Computed values

Calculations on Si on C's site near the interface of nitrided SiO2 on the polar faces of 4H-SiC (0.7 Å into the 4H-SiC from interface 1, the Si face, (0001), of 4H-SiC against nitrided SiO2, at a site bonded to 4 Si) with DFT-HSE06 (remark: one site in one model; includes a wider rearrangement of the stack; its rebonding leaves an atom further out short of a bond; this method missed its lab check) yield a U_eff (q = +2) of 0.66 eV.